1. Ti3AlB4N2 in P63/mmc, (10-16) surface: r2SCAN E_vac − EF 4.49 eV
2. Na₂GeO₃ in Cmc2₁: derived from HSE06, and from the study of self-trapping (r2SCAN, with the carrier's self-interaction removed) calculated band gap minus the self-trapped hole level depth 2.93 eV
3. YGaSe2 in R-3m: G₀W₀@r2SCAN (with r2SCAN's spin-orbit coupling added) calculated lowest direct energy gap at the G0W0 level including spin–orbit interaction 2.74 eV, calculated direct QP gap minus fundamental QP gap (G_0W_0, SOC included) 0.97 eV
4. Na₁₅W₄O₂₀ in P-1: r2SCANh (remark: the magnetic order is undecided) net spin moment 0.03 μ_B/atom
5. Ca2HfGeO6 in P21/c: r2SCAN compression modulus 188 GPa
6. Ag2MgSiTe4 in I-42m, face: (0 0 1): r2SCAN+rVV10 (remark: with most of the surface rearranged) weighted surface energy of the Wulff shape 0.40 J/m², flatness of the equilibrium crystal shape 1.24, elongation of the equilibrium crystal shape 1, sphericity (Wulff construction) 0.91, ΔEf (5 nm particle) -0.192 eV/atom, {001} Wulff area fraction 20 %
7. AuAlO₂ in R-3m: r2SCAN net spin moment 0.00 μ_B/atom
8. K₂PdSiTe₄ in I4/mcm: the study of doping limits (r2SCAN+rVV10, against HSE06's band edges) EF − EV at the p-type doping limit -0.33 eV, n-type pinning energy below the CBM 0.33 eV
9. LiSr₂SiCl in P6₃/mmc: r2SCAN+rVV10, with faces that a learned potential relaxed and DFT didn't formation energy of a 5 nm nanoparticle from MLIP-relaxed slabs (no DFT relaxation) -1.063 eV/atom
10. Pd3Te2 in R32: LDA mass density 9.42 g/cm3, energy above the lowest-energy combination of other phases -37 meV/atom, DOS at the Fermi level 0.32 per eV per atom; vs measured: Pd3Te2 (Rh3Te2 type, Cmcm): density = 9.87 g/cm³ (X-ray density, X-ray diffraction)
11. InNb4Te4Se4 in R3m: r2SCAN+rVV10 (remark: the magnetic order is undecided) maximum magnetic moment on an individual atom 0.30 Bohr magnetons, volume magnetization μ0M 0.03 T
12. Ca₄Ni₁₁FeO₁₆ in P-1: r2SCAN+U mass density 5.70 g/cm3, energy above the lowest-energy combination of other phases 50 meV/atom